First-principles data

Task: estimate the r²SCAN+rVV10 with HSE06 band edges result for an interstitial platinum atom in In₄AsP₃ (P4̄3m) (ordered alloy) (remark: a lower state may be missing; such peaks were too low in GaN).
Answer: photoluminescence peak energy for radiative recombination of a conduction-band electron with the defect in charge state +1 0.62 eV

Q: What does r²SCAN+rVV10 with HSE06 band edges give for a strontium atom occupying a molybdenum lattice site in 3R-MoS₂ (R3m) (remark: such peaks were too low in GaN)?
A: The peak emission energy Eem for hole capture at charge -2 (if radiative) is 0.69 eV.